DFT results

compound, space group, method, result, lab value
Zn4S3Se, P3m1, GW (G₀W₀@PBE), theoretical band gap 2.78 eV, -
t-hafnium dioxide, -, PW91, theoretical smallest direct gap 4.829 eV, HfO2 (phase not stated): smallest direct gap = 5.9 eV
YSc2Al3N6, "C2, #5", PET-OMat-S (machine-learned potential), formation energy -1.41 eV per atom, -
carbon dioxide, "R32, #155", DFT-PBE, lowest optical phonon at the zone centre (negative if imaginary) -229.2 cm⁻¹; mean electronic relative permittivity 2.860; long-wavelength refractive index (mean over directions) 1.691; birefringence (extraordinary less ordinary index) 0.070, "CO2 (solid, Pa-3): refractive index = 1.41 (at 589 nm)"